Relaxed structures from a DFT study of the C vacancy at the Si core of the basal 90° Shockley partial in SiC (P63mc)

They can include metastable forms and reference structures, such as a clean host or a free molecule. Learned potentials proposed many of the starting structures, and made any amorphous part.

The defect in the dipole's cell (C447Si448, charge +2), relaxed in r2SCAN:
895
Lattice="19.5304 -20.1947 -1.4829 17.7455 20.1947 1.5496 0 0 12.3107" pbc="T T T"
C 7.009 -2.979 -0.083
Si 5.331 -2.254 -0.1
C 19.106 -17.965 -0.025
Si 20.908 -17.342 -0.028
C 15.703 -15.401 -0.005
C 20.986 -15.449 -0.006
Si 17.477 -14.785 -0.001
Si 22.78 -14.827 0
C 17.504 -12.898 0.017
C 22.816 -12.922 0.025
Si 15.741 -12.268 0.018
Si 21.044 -12.285 0.023
Si 26.389 -12.321 0.047
C 10.429 -10.416 0.023
C 15.736 -10.392 0.034
C 21.052 -10.39 0.041
Si 13.963 -9.774 0.034
Si 19.272 -9.758 0.042
Si 24.616 -9.755 0.049
C 8.647 -7.952 0.005
Si 10.419 -7.355 0.038
C 31.8 -5.301 0.041
Si 6.933 -4.852 -0.031
Si 28.158 -4.633 0.029
C 33.7 -2.792 0.015
C 28.143 -2.592 0.006
Si 31.934 -2.127 -0.001
C 26.398 -10.399 0.053
C 13.94 -7.898 0.052
C 19.249 -7.862 0.06
C 24.611 -7.834 0.063
C 29.97 -7.826 0.054
Si 15.694 -7.255 0.06
Si 21.018 -7.232 0.064
Si 26.391 -7.196 0.063
C 10.411 -5.507 0.062
C 15.643 -5.373 0.084
C 20.966 -5.339 0.083
C 26.371 -5.263 0.075
Si 12.137 -4.817 0.084
Si 17.389 -4.726 0.088
Si 22.731 -4.697 0.088
C 12.082 -2.933 0.132
C 17.277 -2.834 0.109
C 22.62 -2.801 0.114
Si 15.479 -2.217 0.122
Si 20.786 -2.188 0.11
Si 26.185 -2.088 0.108
C 15.257 -0.333 0.149
C 20.581 -0.303 0.13
Si 18.768 0.324 0.123
Si 10.318 -2.407 0.157
C 25.826 -0.228 0.23
Si 13.427 0.279 0.197
Si 24.023 0.372 0.167
C 9.896 -0.574 0.454
C 8.308 -0.559 1.103
Si 7.888 -2.392 1.443
C 2.928 -0.318 1.418
Si 4.76 0.292 1.369
C 4.939 2.183 1.433
Si 6.78 2.766 1.441
Si 18.261 -17.323 1.519
C 23.659 -15.471 1.535
C 18.335 -15.434 1.534
Si 14.845 -14.76 1.538
Si 20.118 -14.808 1.538
Si 7.766 -7.349 1.538
C 7.778 -5.495 1.522
C 4.433 -2.875 1.451
Si 2.711 -2.213 1.456
Si 34.664 -2.177 1.54
C 34.874 -0.284 1.51
Si 36.688 0.34 1.512
C 31.624 2.346 1.522
Si 33.398 2.92 1.529
Si 28.176 3.027 1.522
C 6.821 4.675 1.496
C 28.189 4.862 1.539
Si 29.956 5.462 1.544
Si 10.43 10.429 1.545
C 15.797 12.314 1.535
C 21.099 12.283 1.536
Si 17.584 12.933 1.532
Si 22.871 12.887 1.536
Si 12.239 12.972 1.537
C 17.639 14.828 1.512
C 22.906 14.763 1.513
Si 14.093 15.495 1.515
Si 19.434 15.453 1.505
C 19.547 17.351 1.475
Si 17.806 17.999 1.48
C 14.86 -12.885 1.554
C 20.154 -12.91 1.558
C 25.489 -12.947 1.579
Si 13.094 -12.264 1.555
Si 18.388 -12.276 1.56
Si 23.713 -12.299 1.569
C 13.088 -10.403 1.569
C 18.389 -10.39 1.577
C 23.724 -10.392 1.584
Si 11.313 -9.803 1.566
Si 16.614 -9.76 1.578
Si 21.94 -9.757 1.584
Si 27.289 -9.759 1.595
C 11.301 -7.944 1.577
C 16.587 -7.872 1.596
C 21.925 -7.851 1.6
C 27.291 -7.825 1.601
Si 13.052 -7.295 1.593
Si 18.349 -7.241 1.602
Si 23.701 -7.217 1.605
Si 29.075 -7.199 1.593
C 13.017 -5.423 1.619
C 18.293 -5.354 1.622
C 23.662 -5.314 1.622
C 29.08 -5.24 1.585
Si 9.54 -4.917 1.603
Si 14.75 -4.75 1.628
Si 20.049 -4.715 1.626
Si 25.434 -4.658 1.627
Si 30.914 -4.678 1.579
C 19.933 -2.821 1.647
C 30.941 -2.699 1.559
Si 29.095 -2.369 1.569
Si 18.122 -2.201 1.65
Si 31.424 0.498 1.567
C 10.511 2.085 1.649
C 15.941 2.203 1.647
C 21.257 2.228 1.636
C 26.465 2.359 1.609
Si 12.305 2.768 1.647
Si 17.702 2.838 1.635
Si 22.989 2.88 1.631
C 12.239 4.672 1.604
C 17.617 4.727 1.607
C 22.926 4.759 1.601
Si 8.628 5.284 1.563
Si 14.022 5.331 1.602
Si 19.379 5.366 1.601
Si 24.665 5.431 1.589
C 8.637 7.218 1.557
C 13.993 7.241 1.579
C 19.341 7.258 1.579
C 24.646 7.297 1.573
C 29.956 7.323 1.561
Si 12.205 7.861 1.571
Si 17.559 7.881 1.577
Si 22.869 7.895 1.575
Si 28.182 7.926 1.563
C 12.206 9.779 1.554
C 17.55 9.773 1.558
C 22.857 9.765 1.561
Si 15.776 10.408 1.553
Si 21.089 10.397 1.555
Si 26.397 10.382 1.564
C 9.556 -3.087 1.667
C 14.65 -2.858 1.658
C 25.352 -2.751 1.657
Si 12.865 -2.259 1.68
Si 23.477 -2.163 1.657
C 17.923 -0.316 1.663
C 23.24 -0.283 1.704
Si 16.106 0.31 1.679
Si 21.422 0.339 1.672
Si 26.687 0.517 1.737
C 12.578 -0.377 1.763
Si 10.705 0.185 1.893
Si 29.178 0.504 2.648
Si 7.492 0.206 2.75
C 5.618 -0.36 2.88
Si 6.933 -4.852 3.046
C 7.009 -2.979 2.995
Si 5.331 -2.254 2.977
C 32.279 -0.251 3.037
Si 2.075 0.323 2.966
C 7.686 2.104 2.97
C 2.242 2.214 2.989
C 29.038 2.357 3.007
Si 4.059 2.826 2.981
Si 5.932 5.329 3.037
C 20.286 14.808 3.048
Si 22.069 15.422 3.043
Si 16.777 15.468 3.047
C 16.884 17.368 3.023
C 19.109 -17.966 3.055
Si 20.909 -17.343 3.051
C 15.695 -15.417 3.071
C 20.987 -15.449 3.073
Si 17.471 -14.793 3.076
Si 22.78 -14.827 3.078
C 17.502 -12.903 3.094
C 22.816 -12.922 3.103
Si 15.741 -12.268 3.097
Si 21.044 -12.285 3.102
Si 26.389 -12.321 3.125
C 10.428 -10.416 3.101
C 15.737 -10.392 3.113
C 21.052 -10.39 3.119
C 26.398 -10.4 3.131
Si 13.963 -9.774 3.112
Si 19.272 -9.758 3.12
Si 24.616 -9.756 3.128
C 8.647 -7.952 3.083
C 13.94 -7.898 3.129
C 19.249 -7.862 3.138
C 24.61 -7.837 3.141
C 29.971 -7.828 3.134
Si 10.419 -7.355 3.115
Si 15.694 -7.256 3.138
Si 21.019 -7.233 3.142
Si 26.389 -7.2 3.145
C 10.41 -5.507 3.14
C 31.806 -5.307 3.112
Si 28.16 -4.649 3.147
C 33.723 -2.806 3.081
C 28.145 -2.662 3.129
Si 31.97 -2.132 3.096
Si 34.068 0.363 3.053
C 34.219 2.25 3.065
Si 9.546 2.69 3.141
Si 30.792 2.981 3.061
C 9.529 4.626 3.12
C 14.937 4.711 3.146
C 20.279 4.737 3.143
C 25.558 4.817 3.12
C 30.817 4.835 3.083
Si 11.322 5.294 3.134
Si 16.71 5.354 3.141
Si 22.031 5.383 3.136
Si 27.307 5.466 3.088
C 11.311 7.22 3.112
C 16.672 7.253 3.119
C 21.998 7.266 3.116
C 27.299 7.322 3.098
Si 9.531 7.859 3.096
Si 14.885 7.872 3.114
Si 20.22 7.885 3.115
Si 25.522 7.913 3.108
C 9.536 9.787 3.085
C 14.882 9.775 3.095
C 20.208 9.768 3.097
C 25.512 9.771 3.104
Si 13.105 10.414 3.09
Si 18.438 10.405 3.093
Si 23.738 10.386 3.097
C 13.123 12.333 3.075
C 18.456 12.301 3.073
C 23.738 12.258 3.08
Si 14.92 12.946 3.07
Si 20.234 12.919 3.071
C 14.969 14.848 3.052
C 15.642 -5.373 3.162
C 20.966 -5.34 3.161
C 26.371 -5.273 3.157
Si 12.136 -4.817 3.162
Si 17.389 -4.726 3.165
Si 22.731 -4.698 3.167
C 12.082 -2.933 3.209
C 17.276 -2.834 3.187
C 22.62 -2.803 3.19
Si 10.318 -2.407 3.235
Si 15.478 -2.218 3.199
Si 20.788 -2.19 3.187
Si 26.225 -2.096 3.199
C 15.256 -0.333 3.226
C 20.585 -0.306 3.203
Si 18.771 0.324 3.199
Si 24.099 0.378 3.23
C 13.247 2.171 3.198
C 18.61 2.215 3.176
C 23.888 2.257 3.168
Si 15.02 2.818 3.181
Si 20.359 2.853 3.169
Si 25.589 2.958 3.157
C 25.992 -0.215 3.304
Si 13.427 0.279 3.274
C 9.896 -0.574 3.532
C 8.308 -0.559 4.181
C 29.657 -0.222 4.363
Si 4.759 0.292 4.447
C 4.433 -2.876 4.529
Si 7.888 -2.392 4.521
Si 2.711 -2.213 4.534
C 2.928 -0.318 4.497
C 4.939 2.183 4.512
Si 6.78 2.766 4.519
C 18.003 19.894 4.533
Si 18.254 -17.327 4.595
C 23.659 -15.472 4.613
C 18.331 -15.438 4.612
Si 14.84 -14.767 4.613
Si 20.116 -14.809 4.615
C 14.859 -12.889 4.631
C 20.153 -12.911 4.636
Si 13.095 -12.265 4.632
Si 18.386 -12.279 4.637
Si 23.713 -12.298 4.648
C 13.088 -10.403 4.647
Si 11.313 -9.804 4.643
Si 7.765 -7.35 4.616
C 7.777 -5.495 4.6
C 31.003 -2.768 4.63
Si 34.671 -2.181 4.619
Si 29.228 -2.071 4.605
C 34.889 -0.287 4.594
Si 36.694 0.338 4.595
Si 31.447 0.395 4.551
C 31.596 2.283 4.588
Si 33.376 2.894 4.604
Si 28.18 2.999 4.59
C 6.821 4.675 4.574
C 28.192 4.849 4.606
Si 8.628 5.283 4.641
Si 29.954 5.461 4.625
C 8.637 7.218 4.635
C 24.647 7.295 4.647
C 29.955 7.324 4.641
Si 12.205 7.861 4.649
Si 28.182 7.926 4.639
C 12.207 9.778 4.631
C 17.55 9.773 4.635
C 22.858 9.764 4.638
Si 10.43 10.428 4.625
Si 15.777 10.408 4.631
Si 21.089 10.397 4.633
Si 26.397 10.382 4.642
C 15.797 12.313 4.612
C 21.098 12.283 4.613
Si 17.584 12.932 4.609
Si 22.871 12.887 4.614
Si 12.24 12.968 4.61
C 17.64 14.827 4.588
C 22.906 14.763 4.591
Si 14.101 15.488 4.59
Si 19.434 15.453 4.582
C 19.549 17.35 4.552
Si 17.809 17.998 4.556
C 25.489 -12.947 4.657
C 18.389 -10.391 4.655
C 23.724 -10.391 4.663
Si 16.614 -9.76 4.656
Si 21.941 -9.757 4.662
Si 27.29 -9.758 4.674
C 11.301 -7.945 4.655
C 16.587 -7.873 4.674
C 21.926 -7.851 4.678
C 27.293 -7.825 4.68
Si 13.052 -7.295 4.67
Si 18.349 -7.241 4.68
Si 23.702 -7.216 4.684
Si 29.078 -7.193 4.677
C 13.017 -5.423 4.697
C 18.293 -5.354 4.7
C 23.662 -5.313 4.7
C 29.094 -5.252 4.67
Si 9.54 -4.917 4.68
Si 14.749 -4.75 4.705
Si 20.049 -4.715 4.704
Si 25.436 -4.655 4.707
Si 30.927 -4.671 4.658
C 9.555 -3.087 4.745
C 14.65 -2.858 4.736
C 19.933 -2.822 4.723
C 25.354 -2.747 4.729
Si 18.122 -2.201 4.726
Si 23.487 -2.163 4.729
C 17.923 -0.316 4.738
Si 21.435 0.34 4.734
C 10.511 2.085 4.727
C 15.941 2.203 4.724
C 21.26 2.228 4.708
C 26.447 2.378 4.698
Si 12.305 2.768 4.725
Si 17.702 2.838 4.711
Si 22.994 2.876 4.705
C 12.239 4.672 4.682
C 17.617 4.727 4.684
C 22.928 4.757 4.675
Si 14.022 5.331 4.68
Si 19.379 5.366 4.677
Si 24.668 5.427 4.66
C 13.993 7.24 4.656
C 19.341 7.258 4.657
Si 17.559 7.88 4.654
Si 22.87 7.894 4.651
Si 12.865 -2.259 4.758
C 12.577 -0.377 4.84
C 23.267 -0.281 4.755
Si 16.106 0.31 4.755
Si 26.668 0.542 4.937
Si 10.705 0.185 4.971
Si 7.492 0.206 5.828
Si 28.846 0.549 5.863
C 5.617 -0.36 5.958
Si 2.075 0.322 6.047
C 7.686 2.104 6.048
C 19.104 -17.968 6.132
Si 20.906 -17.344 6.128
C 15.692 -15.421 6.148
Si 6.933 -4.852 6.124
C 7.008 -2.98 6.073
Si 5.33 -2.254 6.055
C 32.244 -0.264 6.097
Si 34.048 0.356 6.125
C 2.243 2.214 6.068
C 34.21 2.243 6.141
C 29.026 2.388 6.11
Si 4.059 2.826 6.059
Si 30.78 2.954 6.133
Si 5.932 5.329 6.115
Si 14.92 12.944 6.148
Si 20.234 12.919 6.148
C 14.97 14.844 6.13
C 20.286 14.808 6.126
Si 22.069 15.422 6.121
Si 16.778 15.466 6.125
C 16.89 17.365 6.1
C 20.985 -15.45 6.15
Si 17.468 -14.796 6.153
Si 22.779 -14.828 6.155
C 17.501 -12.905 6.172
C 22.815 -12.922 6.18
Si 15.74 -12.27 6.173
Si 21.043 -12.286 6.179
Si 26.389 -12.32 6.203
C 10.428 -10.418 6.178
C 15.736 -10.394 6.19
C 21.052 -10.39 6.197
C 26.398 -10.4 6.209
Si 13.963 -9.774 6.19
Si 19.272 -9.758 6.197
Si 24.618 -9.753 6.205
C 8.647 -7.953 6.16
C 13.94 -7.898 6.207
C 19.249 -7.862 6.215
C 24.613 -7.833 6.219
C 29.972 -7.83 6.214
Si 10.418 -7.355 6.193
Si 15.694 -7.256 6.216
Si 21.019 -7.232 6.22
Si 26.395 -7.187 6.221
C 10.41 -5.508 6.218
C 15.643 -5.373 6.239
C 20.966 -5.339 6.238
C 26.38 -5.259 6.232
C 31.81 -5.319 6.195
Si 12.136 -4.817 6.24
Si 17.389 -4.726 6.243
Si 22.731 -4.697 6.243
Si 28.174 -4.588 6.201
C 33.734 -2.81 6.163
C 28.172 -2.605 6.162
Si 31.974 -2.153 6.159
C 23.875 2.257 6.25
Si 9.546 2.69 6.218
Si 20.358 2.852 6.243
Si 25.574 2.97 6.231
C 9.529 4.626 6.197
C 14.938 4.711 6.224
C 20.28 4.737 6.219
C 25.552 4.826 6.2
C 30.818 4.82 6.156
Si 11.322 5.294 6.211
Si 16.71 5.354 6.218
Si 22.032 5.383 6.211
Si 27.306 5.46 6.159
C 11.312 7.22 6.189
C 16.672 7.253 6.196
C 21.999 7.266 6.193
C 27.299 7.319 6.173
Si 9.531 7.859 6.175
Si 14.886 7.872 6.192
Si 20.22 7.884 6.192
Si 25.522 7.912 6.184
C 9.537 9.786 6.164
C 14.882 9.775 6.173
C 20.208 9.767 6.175
C 25.512 9.77 6.18
Si 13.105 10.414 6.167
Si 18.438 10.404 6.171
Si 23.738 10.386 6.174
C 13.123 12.333 6.152
C 18.455 12.301 6.151
C 23.738 12.258 6.157
C 12.082 -2.933 6.287
C 17.276 -2.834 6.264
C 22.622 -2.8 6.262
Si 10.318 -2.407 6.313
Si 15.479 -2.218 6.277
Si 20.789 -2.188 6.261
Si 26.224 -2.082 6.273
C 15.257 -0.333 6.303
C 20.589 -0.304 6.269
Si 18.772 0.324 6.27
Si 24.054 0.37 6.322
C 13.247 2.171 6.276
C 18.61 2.216 6.251
Si 15.02 2.818 6.258
C 25.853 -0.225 6.415
Si 13.427 0.279 6.352
C 9.896 -0.574 6.61
C 8.308 -0.559 7.258
C 29.622 -0.2 7.464
Si 4.759 0.292 7.527
C 4.432 -2.875 7.607
Si 7.888 -2.392 7.599
Si 2.71 -2.213 7.613
C 2.926 -0.318 7.578
Si 31.413 0.393 7.611
C 4.939 2.183 7.59
Si 6.78 2.766 7.596
C 19.55 17.35 7.631
Si 17.81 17.997 7.636
C 18.006 19.893 7.616
Si 18.25 -17.328 7.672
C 23.658 -15.472 7.69
C 18.33 -15.438 7.689
Si 14.839 -14.77 7.689
Si 20.114 -14.81 7.692
C 14.858 -12.891 7.709
C 20.152 -12.912 7.713
C 25.488 -12.947 7.734
Si 13.094 -12.266 7.708
Si 18.385 -12.279 7.714
Si 23.713 -12.298 7.725
C 13.088 -10.404 7.724
C 18.388 -10.392 7.732
C 23.724 -10.39 7.74
Si 11.313 -9.804 7.72
Si 16.614 -9.761 7.733
Si 21.941 -9.756 7.739
C 11.301 -7.945 7.732
Si 7.766 -7.35 7.693
Si 13.052 -7.295 7.748
Si 29.076 -7.18 7.749
C 7.777 -5.495 7.677
C 29.089 -5.237 7.739
Si 30.922 -4.664 7.729
C 30.995 -2.76 7.703
Si 34.669 -2.183 7.697
Si 29.209 -2.059 7.665
C 34.874 -0.288 7.671
Si 36.684 0.337 7.672
C 31.59 2.277 7.666
Si 33.368 2.89 7.679
Si 28.171 3.021 7.665
C 6.821 4.675 7.652
C 28.185 4.863 7.692
Si 8.628 5.284 7.718
Si 24.663 5.435 7.736
Si 29.954 5.456 7.697
C 8.637 7.218 7.712
C 13.993 7.24 7.734
C 19.341 7.258 7.734
C 24.646 7.3 7.726
C 29.957 7.32 7.717
Si 12.206 7.861 7.726
Si 17.559 7.88 7.732
Si 22.869 7.896 7.729
Si 28.183 7.922 7.716
C 12.207 9.778 7.709
C 17.55 9.772 7.713
C 22.857 9.765 7.716
Si 10.43 10.429 7.703
Si 15.777 10.408 7.709
Si 21.088 10.398 7.711
Si 26.397 10.38 7.719
C 15.797 12.312 7.691
C 21.098 12.284 7.691
Si 17.584 12.932 7.687
Si 22.87 12.887 7.691
Si 12.242 12.968 7.692
C 17.64 14.826 7.667
C 22.906 14.763 7.669
Si 14.1 15.484 7.669
Si 19.434 15.452 7.66
Si 27.29 -9.754 7.751
C 16.587 -7.873 7.752
C 21.926 -7.851 7.756
C 27.294 -7.821 7.757
Si 18.349 -7.241 7.757
Si 23.702 -7.215 7.76
C 13.017 -5.423 7.774
C 18.293 -5.353 7.777
C 23.662 -5.312 7.776
Si 9.54 -4.917 7.758
Si 14.75 -4.75 7.783
Si 20.049 -4.714 7.78
Si 25.437 -4.654 7.778
C 9.555 -3.087 7.823
C 14.651 -2.858 7.814
C 19.934 -2.82 7.799
C 25.348 -2.752 7.804
Si 12.866 -2.259 7.836
Si 18.123 -2.2 7.803
Si 23.478 -2.161 7.805
C 17.926 -0.315 7.813
C 23.211 -0.282 7.839
Si 16.107 0.31 7.831
Si 21.411 0.339 7.815
C 10.512 2.085 7.805
C 15.941 2.203 7.801
C 21.25 2.229 7.787
C 26.435 2.386 7.773
Si 12.305 2.768 7.802
Si 17.702 2.838 7.788
Si 22.982 2.88 7.78
C 12.239 4.672 7.76
C 17.618 4.727 7.761
C 22.925 4.76 7.753
Si 14.022 5.331 7.757
Si 19.38 5.366 7.755
C 12.578 -0.377 7.918
Si 10.705 0.185 8.048
Si 26.605 0.543 7.998
Si 7.493 0.206 8.905
Si 28.802 0.552 8.945
C 5.618 -0.36 9.036
Si 5.331 -2.254 9.133
Si 2.07 0.322 9.126
C 7.686 2.104 9.126
C 2.24 2.213 9.145
Si 4.058 2.825 9.137
C 19.101 -17.967 9.209
Si 20.905 -17.344 9.205
C 20.985 -15.45 9.227
C 15.691 -15.419 9.226
Si 17.469 -14.795 9.231
Si 22.779 -14.828 9.233
Si 15.739 -12.27 9.25
C 8.647 -7.952 9.238
Si 6.933 -4.852 9.202
C 7.008 -2.98 9.151
C 33.725 -2.807 9.241
C 28.16 -2.6 9.245
Si 31.964 -2.148 9.227
C 32.219 -0.258 9.175
Si 34.029 0.357 9.202
C 34.205 2.243 9.217
C 29.012 2.388 9.193
Si 30.775 2.952 9.205
C 30.815 4.817 9.233
Si 5.932 5.329 9.192
Si 27.301 5.467 9.238
C 9.536 9.786 9.241
Si 13.106 10.414 9.246
Si 18.438 10.405 9.249
C 13.125 12.33 9.232
C 18.455 12.301 9.23
C 23.738 12.258 9.235
Si 14.919 12.944 9.228
Si 20.233 12.919 9.226
C 14.971 14.844 9.211
C 20.285 14.808 9.205
Si 22.068 15.422 9.199
Si 16.777 15.467 9.204
C 16.889 17.365 9.181
C 17.501 -12.904 9.25
C 22.815 -12.922 9.258
Si 21.043 -12.286 9.256
Si 26.389 -12.32 9.28
C 10.429 -10.416 9.256
C 15.736 -10.393 9.268
C 21.052 -10.39 9.274
C 26.398 -10.399 9.286
Si 13.963 -9.774 9.267
Si 19.272 -9.758 9.274
Si 24.617 -9.753 9.282
C 13.94 -7.898 9.285
C 19.249 -7.862 9.293
C 24.613 -7.833 9.296
C 29.971 -7.826 9.288
Si 10.419 -7.355 9.271
Si 15.695 -7.255 9.293
Si 21.018 -7.232 9.297
Si 26.394 -7.187 9.296
C 10.411 -5.508 9.295
C 15.643 -5.373 9.317
C 20.965 -5.339 9.316
C 26.378 -5.26 9.309
C 31.806 -5.314 9.272
Si 12.137 -4.817 9.317
Si 17.389 -4.726 9.32
Si 22.73 -4.697 9.319
Si 28.168 -4.585 9.268
C 17.278 -2.833 9.342
C 22.617 -2.8 9.342
Si 20.786 -2.187 9.34
Si 26.207 -2.087 9.344
C 18.607 2.216 9.331
C 23.861 2.259 9.325
Si 9.546 2.691 9.296
Si 15.021 2.818 9.336
Si 20.355 2.853 9.323
Si 25.554 2.983 9.296
C 9.529 4.626 9.275
C 14.938 4.711 9.302
C 20.279 4.738 9.298
C 25.547 4.835 9.277
Si 11.322 5.294 9.289
Si 16.711 5.354 9.296
Si 22.031 5.384 9.29
C 11.312 7.22 9.267
C 16.673 7.253 9.274
C 21.998 7.267 9.271
C 27.299 7.322 9.255
Si 9.531 7.86 9.252
Si 14.886 7.872 9.27
Si 20.22 7.885 9.27
Si 25.52 7.913 9.263
C 14.882 9.774 9.251
C 20.207 9.768 9.253
C 25.512 9.77 9.259
Si 23.737 10.386 9.252
C 12.082 -2.933 9.365
Si 10.319 -2.407 9.39
Si 15.479 -2.217 9.354
C 15.258 -0.332 9.381
C 20.576 -0.303 9.355
Si 13.428 0.279 9.429
Si 18.767 0.324 9.352
Si 24.009 0.37 9.388
C 13.248 2.171 9.353
C 25.796 -0.232 9.467
C 9.896 -0.574 9.687
C 8.309 -0.559 10.336
C 29.622 -0.208 10.584
Si 4.759 0.292 10.603
Si 18.253 -17.325 10.75
C 4.433 -2.875 10.684
Si 7.888 -2.392 10.676
Si 2.711 -2.213 10.69
Si 29.202 -2.069 10.741
C 2.928 -0.318 10.652
Si 31.407 0.406 10.7
C 4.939 2.183 10.667
C 31.589 2.281 10.743
Si 6.78 2.766 10.674
Si 28.152 3.033 10.727
C 6.821 4.675 10.729
C 17.638 14.828 10.747
C 22.906 14.763 10.746
Si 14.097 15.487 10.746
Si 19.433 15.453 10.739
C 19.546 17.351 10.71
Si 17.804 17.998 10.715
C 17.993 19.894 10.696
C 23.658 -15.472 10.767
C 18.331 -15.436 10.767
Si 14.842 -14.765 10.768
Si 20.116 -14.809 10.769
C 14.858 -12.889 10.786
C 20.153 -12.911 10.791
C 25.489 -12.947 10.812
Si 13.094 -12.264 10.786
Si 18.387 -12.276 10.791
Si 23.713 -12.298 10.802
C 13.088 -10.403 10.802
C 18.389 -10.39 10.809
C 23.724 -10.391 10.817
Si 11.313 -9.803 10.799
Si 16.614 -9.76 10.81
Si 21.94 -9.756 10.816
Si 27.289 -9.756 10.828
C 11.301 -7.944 10.81
C 16.587 -7.872 10.829
C 21.925 -7.851 10.833
C 27.292 -7.822 10.834
Si 7.766 -7.349 10.771
Si 13.052 -7.295 10.825
Si 18.35 -7.241 10.834
Si 23.7 -7.216 10.836
Si 29.075 -7.186 10.823
C 7.778 -5.495 10.755
C 29.086 -5.236 10.812
Si 9.54 -4.917 10.835
Si 30.919 -4.661 10.803
C 30.984 -2.753 10.782
Si 34.654 -2.179 10.777
C 34.841 -0.283 10.759
Si 36.671 0.339 10.754
C 26.414 2.404 10.839
Si 33.371 2.893 10.755
C 12.239 4.672 10.837
C 17.617 4.727 10.84
C 22.925 4.76 10.834
C 28.186 4.865 10.778
Si 8.628 5.284 10.796
Si 14.022 5.331 10.835
Si 19.38 5.366 10.834
Si 24.663 5.433 10.82
Si 29.957 5.459 10.774
C 8.637 7.218 10.79
C 13.993 7.241 10.812
C 19.341 7.258 10.812
C 24.646 7.298 10.807
C 29.956 7.321 10.794
Si 12.205 7.862 10.804
Si 17.559 7.88 10.81
Si 22.869 7.895 10.808
Si 28.182 7.925 10.795
C 12.206 9.78 10.787
C 17.55 9.773 10.791
C 22.857 9.765 10.794
Si 10.429 10.431 10.779
Si 15.776 10.408 10.787
Si 21.088 10.398 10.788
Si 26.397 10.381 10.797
C 15.796 12.314 10.77
C 21.098 12.284 10.769
Si 17.583 12.933 10.766
Si 22.871 12.887 10.769
Si 12.24 12.971 10.768
C 13.017 -5.423 10.852
C 18.293 -5.353 10.855
C 23.66 -5.314 10.854
Si 14.75 -4.75 10.86
Si 20.049 -4.714 10.859
Si 25.432 -4.657 10.851
C 9.556 -3.087 10.9
C 14.651 -2.858 10.891
C 19.934 -2.82 10.879
C 25.341 -2.754 10.882
Si 12.866 -2.259 10.913
Si 18.122 -2.2 10.882
Si 23.47 -2.16 10.884
C 17.924 -0.315 10.895
C 23.209 -0.28 10.928
Si 16.106 0.31 10.911
Si 21.406 0.34 10.9
C 10.512 2.085 10.882
C 15.941 2.203 10.88
C 21.25 2.229 10.868
Si 12.305 2.768 10.88
Si 17.701 2.838 10.867
Si 22.982 2.881 10.862
C 12.578 -0.377 10.995
Si 26.504 0.554 11.007
Si 10.705 0.185 11.126
Si 28.655 0.647 11.83
Si 7.493 0.206 11.983
C 5.618 -0.36 12.113
Si 2.073 0.323 12.199
C 7.686 2.104 12.203
C 2.241 2.214 12.221
Si 4.059 2.826 12.214
C 32.138 -0.235 12.302
Si 34.01 0.369 12.302
C 34.205 2.251 12.298
C 29.027 2.373 12.282
Si 30.796 2.958 12.285
C 30.814 4.82 12.311
Si 5.932 5.33 12.269
Si 27.302 5.47 12.325
C 11.311 7.22 12.345
C 21.998 7.267 12.35
C 27.298 7.324 12.332
Si 9.531 7.86 12.329
Si 14.885 7.873 12.348
Si 20.22 7.885 12.348
Si 25.52 7.914 12.342
C 9.536 9.787 12.318
C 14.881 9.775 12.329
C 20.207 9.768 12.331
C 25.512 9.771 12.337
Si 13.105 10.416 12.324
Si 18.438 10.405 12.326
Si 23.737 10.387 12.33
C 13.122 12.335 12.311
C 18.456 12.301 12.307
C 23.738 12.258 12.313
Si 14.919 12.947 12.306
Si 20.234 12.919 12.304
C 14.966 14.849 12.291
C 20.286 14.808 12.282
Si 22.069 15.422 12.277
Si 16.774 15.469 12.282
C 16.878 17.37 12.261
C 13.247 2.171 12.431
C 18.609 2.216 12.41
C 23.872 2.259 12.407
Si 9.546 2.69 12.373
Si 15.02 2.818 12.414
Si 20.357 2.853 12.404
Si 25.568 2.973 12.391
C 9.529 4.626 12.353
C 14.937 4.711 12.38
C 20.279 4.737 12.377
C 25.552 4.826 12.362
Si 11.322 5.294 12.366
Si 16.71 5.354 12.374
Si 22.03 5.383 12.37
C 16.672 7.253 12.352
C 18 19.894 13.766
